NaTlFeBr5 (C2/c) was studied in r2SCAN+U+rVV10, where its electron effective mass along an axis tilted 7 degrees from [101] equals 22 m_0 and its electron effective mass along b equals 25 m_0.
Within r²SCAN, Ag4TeO5 (I4/m, No. 87) is found to have an electron effective mass in the ab plane of 0.71 m_0 and a c-axis electron effective mass of 0.23 m_0.
Within r²SCAN, ferroelectric orthorhombic zirconia is found to have a c-axis electron effective mass of 1.3 m_0, an electron effective mass along b of 3.6 m_0 and an electron effective mass along a of 4.3 m_0.
RbPb2CeBr8 (P2/m, No. 10) was studied in r2SCAN+U, where its effective mass of electrons in the [101] direction equals 8.1 m_0 and its electron effective mass along an axis tilted 4 degrees from [10−1] equals 42 m_0.
Within r2SCAN+rVV10, DyYGeCl2 (P3m1, No. 156) is found to have an electron effective mass in the ab plane of 0.23 m_0 and a c-axis electron effective mass of 0.98 m_0.
Within r²SCAN, InIr2O6 (P21/m, No. 11) is found to have an electron effective mass at 5° from the normal to the ab plane of 1.7 m_0, an electron effective mass along b of 4.1 m_0 and a conduction-band effective mass at 5° from the a axis of 16 m_0.
Within r²SCAN, K3CmSb2O6 (P-3m1, No. 164) is found to have an electron effective mass in the ab plane of 0.70 m_0 and a c-axis electron effective mass of 1.1 m_0.
pekovite (SrSi2B2O8) was studied in r²SCAN, where its electron effective mass along a equals 0.51 m_0, its c-axis electron effective mass equals 0.54 m_0 and its electron effective mass along b equals 0.55 m_0.